Task: estimate the r²SCAN result for Al5 As2 P1 Se3 (#25) (temp. 300 K).
Answer: κph ∥ a 21 W/(m·K), phonon thermal conductivity along b 10 W/(m·K) and lattice thermal conductivity along the c axis 12 W/(m·K)

Q: What does r²SCAN give for Sr2GeO4 (Pna21)?
A: The Sr root mean square displacement (1D RMSD) at 0 K is 0.041 angstrom, the Ge root mean square displacement (1D RMSD) at 0 K is 0.036 angstrom and the O root mean square displacement (1D RMSD) at 0 K is 0.062 angstrom.

Task: estimate the r2SCAN+rVV10 result for Ag2 Ba2 Np1 S5 (#12) (temp. 300 K).
Answer: median mean free path of heat carriers 23 nm, κ-weighted median phonon speed 1.7 km s⁻¹ and thermal-conductivity-weighted median phonon lifetime 13 ps

Q: What does r²SCAN give for monoclinic AgSCN?
A: The constant-volume specific heat (Cv, 298 K) is 0.472 kJ/(kg K).

Task: estimate the r²SCAN result for Ba1 O7 Te2 Zn1 (#40).
Answer: elastic constant C44 28.0 GPa, elastic constant C55 38.0 GPa and elastic constant C66 30.6 GPa

Task: estimate the r2SCAN+rVV10 and HSE06 result for Gd1 S2 Tl1 (#166).
Answer: ωLO,max 286 cm⁻¹

Task: estimate the HSE06+SOC result for electrons in AgSbF6 (Ia-3).
Answer: thermopower at 600 K for a doping level of 1e+18 cm⁻³ -509 μV/K, thermopower at 600 K for a doping level of 1e+19 cm⁻³ -313 μV/K and thermopower at 600 K for a doping level of 1e+20 cm⁻³ -134 μV/K

Task: estimate the r²SCAN result for eulytite-type Bi4Ge3O12.
Answer: peak electromechanical coupling k² of the shear thickness mode 0.0 %, maximum effective transverse piezoelectric stress constant of a clamped thin film 0.03 C/m2 and maximum piezoelectric energy-harvesting figure of merit (FOM) 0 GPa

Q: What does r²SCAN give for trigonal LaSc3(BO3)4 (temp. 600 K)?
A: The κph ∥ a is 2.0 W/(m·K), the phonon thermal conductivity along b is 2.0 W/(m·K) and the lattice thermal conductivity along the c axis is 1.6 W/(m·K).

Task: estimate the r2SCAN+rVV10 result for I1 O1 Sc1 (#12).
Answer: theoretical minimum vertical gap between the valence and conduction bands 2.42 eV and theoretical Eg (with SOC) 2.17 eV

Task: estimate the HSE06+SOC result for p-type conduction in Ag2 Ba2 O2 Se2 Zn1 (#64).
Answer: thermopower at room temperature for a doping level of 1e+18 cm⁻³ 489 μV/K, thermopower at room temperature for a doping level of 1e+19 cm⁻³ 295 μV/K, thermopower at room temperature for a doping level of 1e+20 cm⁻³ 127 μV/K and thermopower at room temperature for a doping level of 1e+21 cm⁻³ 48 μV/K

Task: estimate the r2SCAN+U result for Al3 Cr1 O8 Zn2 (#166).
Answer: Zn root mean square displacement (1D RMSD) at 0 K 0.038 angstrom, Al root mean square displacement (1D RMSD) at 0 K 0.042 angstrom, Cr root mean square displacement (1D RMSD) at 0 K 0.034 angstrom and O root mean square displacement (1D RMSD) at 0 K 0.048 angstrom

Q: What does r2SCAN+U give for Ni1 O6 Se1 Zn2 (#15) (temp. 600 K)?
A: The wavenumber below which vibrational modes carry 50% of the heat current is 57 cm⁻¹ and the wavenumber below which vibrational modes carry 90% of the heat current is 125 cm⁻¹.

Task: estimate the r²SCAN result for Pd 3d in CsCl-type PdAl (reference: palladium, in space group 225).
Answer: electron binding energy with the Fermi level taken as zero 337.10 eV, core-level shift 2.02 eV, initial-state contribution to the core-level shift 1.28 eV and core-level shift due to final-state effects 0.74 eV

Q: What does r²SCAN give for Ag1 F4 Na2 (#14)?
A: The RMS atomic displacement (F, a axis, 298 K) is 0.139 angstrom, the u_rms(F) along b at 298 K is 0.129 angstrom and the rms thermal displacement of F atoms parallel to c at 298 K is 0.136 angstrom.

Q: What does r2SCAN+SOC give for Sr8P5F (I-4)?
A: The undoped electrical conductivity over relaxation time along the a axis at 900 K is 0.00089 ×10¹⁸ per Ω m s and the intrinsic σ/τ along c at 900 K is 0.0019 ×10¹⁸ per Ω m s.